Formula; Space group; Case; Functional; Remark; Te 3d core-level shift with respect to Te_Si in the +2 charge state [eV]
diamond cubic Si; Fd-3m; Te on Si's site next to interstitial F, charge +1, atom: Te with 4 Si at 2.60 to 2.87 Å, part of the defect; PBEsol ΔSCF on r2SCAN geometries; "such values missed their lab check, which had only other elements; one k-point can split like atoms by about 0.3 eV"; -0.60